Computed values

At the DFT-r2SCAN level, the (10-12) surface of Ti3SiC2 [P63/mmc] shows a workfunction of 4.57 eV. In experiments on Ti3SiC2 (P63/mmc), the work function is 5.07 eV. At the DFT-r2SCAN level, the (312) surface of NiCuAl4 [P4/mmm] (no spin) shows a workfunction of 4.10 eV. At the DFT-r2SCAN level, the (21-1) surface of Re4Os4Ge3Si10 [C2/c, No. 15] shows a workfunction of 4.77 eV. At the DFT-r2SCAN level, the (10-10) surface of NiPtPb2 [P-3m1, No. 164] (without spin polarization) shows a workfunction of 4.11 eV.